{"formula": "HgPb4S3Se2", "sg": "I4/mmm", "xc": "PBEsol", "atomic volume [Å3/atom]": 26.1}
{"formula": "SiSn", "sg": "No. 186", "xc": "r²SCAN", "elastic constant C33 [GPa]": 136.8, "elastic constant C44 [GPa]": 36.17, "VRH Poisson's ratio": 0.229, "empirically estimated Vickers hardness [GPa]": 6.349, "v_L (polycrystal) [km s⁻¹]": 5.167, "speed of sound (shear waves, polycrystal) [km s⁻¹]": 3.064}
{"formula": "Nb3WCo2Si4", "sg": "C2", "xc": "optB86b-vdW", "atomic volume [Å3/atom]": 13.9}
{"formula": "SrMn2Te3", "sg": "No. 164", "xc": "PET-OMat-S (machine-learned potential)", "remark": "not the ground state", "Hill shear modulus [GPa]": 21.16, "polycrystalline Young's modulus (Hill) [GPa]": 54.17, "elastic constant C11 [GPa]": 66.66, "elastic constant C12 [GPa]": 27.14, "elastic constant C13 [GPa]": 27.64, "elastic constant C33 [GPa]": 71.00}